First-principles data

| crystal | system | method | remark | reaction energy, ΔE [eV] |
|---|---|---|---|---|
| O vacancy in the vicinity of the a-Al2O3/a-ZrO2 interface | 0.6 Å into the amorphous ZrO2 from interface 1, total charge 0, reaction: the O vacancy + H2 → 2 H on its cations | r²SCAN | one path at one site in one model; the H2 is bound to the site; an end point may not be fully relaxed; the start is hardly a minimum; not checked against measurements | -1.11 |
| Ge dangling bond back-bonded to two Ge and one O near the HfO2/Ge(001) interface | 0.4 Å into the Ge from interface 2, the lower (001) face of Ge against HfO2, total charge 0, reaction: Ge-H + H2O → Ge-OH + H2 | r²SCAN | one path at one site in one model; an end point may not be fully relaxed; may include a change elsewhere in the stack; the path dips below its start; not checked against measurements | -0.25 |
| Si3≡Si• dangling bond near the HfO2/Si(001) interface | 0.7 Å into the Si from interface 2, the lower (001) face of Si against HfO2, total charge 0, reaction: Si-Cl + H2O → Si-OH + HCl | r²SCAN | one path at one site in one model; an end point may not be fully relaxed; the path dips below its end; not checked against measurements | -0.40 |
| Ge3≡Ge• dangling bond near the SiO2/Ge(001) interface | 1.1 Å into the Ge from interface 2, total charge 0, reaction: Ge• + H2O → Ge-OH + H | r²SCAN | one path at one site in one model; the released atom ends up bonded, not free; not checked against measurements | 1.06 |
| vacant O site near the interface of (001)-oriented monoclinic HfO2 on amorphous SiO2 | 2.2 Å into the amorphous SiO2 from interface 1, total charge 0, reaction: among the atoms of Si-Si + NH3, a step that breaks Si-Si and N-H and forms Hf-O, Hf-N, Hf-O, Si-O and Si-H | HISS | one path at one site in one model; not checked against measurements | -2.58 |
| O vacancy near the SiO2/4H-SiC interface on the polar basal-plane faces | 1.2 Å into the amorphous SiO2 from interface 2, the C face, (000-1), of 4H-SiC against SiO2, total charge 0, reaction: Si-Si + H2O → Si-OH + H-Si | r2SCAN+rVV10 | one path at one site in one model; not checked against measurements | -2.28 |
| an O vacancy near the interface of amorphous HfO2 on monolayer MoS2 | 6.1 Å into the amorphous HfO2 from interface 1, total charge +2, reaction: H in the O vacancy + H on a nearby anion → the vacancy + H2 | HISS | one path at one site in one model; the reactants have a lower arrangement; the products have a lower arrangement; not checked against measurements | 0.35 |
| As• defect bonded to one each of Al, Ga and In near the Al2O3/In0.5Ga0.5As(001) (As-terminated) interface | 1.0 Å into the In0.5Ga0.5As from interface 2, the lower As-terminated (001) face of In0.5Ga0.5As against Al2O3, total charge 0, reaction: As• + H2O → As-OH + H | RPBE | one path at one site in one model; the released atom ends up bonded, not free; an end point may not be fully relaxed; the path dips below its start; not checked against measurements | 0.93 |